DFT results

wurtzite AlN, O_N-Zn_Al, charge +1, spin 1/2, about Cs symmetry, nucleus: Zn with 3 N at 1.92 to 2.13 Å and 1 O at 2.15 Å, part of the defect, 2.13 Å from the atom with the most spin
functional: HSE06
remark: the isotropic part lacks core polarization
⁶⁷Zn principal hyperfine coupling constant (smallest in magnitude): -60.1 MHz
middle ⁶⁷Zn A-tensor principal value (ordered by magnitude): -82.7 MHz
principal component of A(⁶⁷Zn) with the largest absolute value: -93.7 MHz

wurtzite ZnO (P63mc), Na on Zn's site next to S on O's site, charge 0, spin 1/2, about C3v symmetry, nucleus: Zn with 4 O at 1.98 Å, 3.15 Å from the atom with the most spin
functional: HSE06
remark: this charge is never the stable one; the isotropic part lacks core polarization
⁶⁷Zn principal hyperfine coupling constant (smallest in magnitude): -7.87 MHz
middle ⁶⁷Zn A-tensor principal value (ordered by magnitude): -8.31 MHz
principal component of A(⁶⁷Zn) with the largest absolute value: -8.31 MHz